r2SCAN+SOC run on monoclinic TiCr2S6 [#12], uniaxially strained by -1.5% along [010] finished: density of states within about 0.2 eV of the Fermi energy = 0.388 states/eV per atom, largest on-site spin moment = 2.706 μ_B, maximum absolute site-resolved orbital moment m_orb = 0.017 μ_B
r²SCAN run on trigonal PdNi3Au3In3 [#156] finished: density of states within about 0.2 eV of the Fermi energy = 0.494 states/eV per atom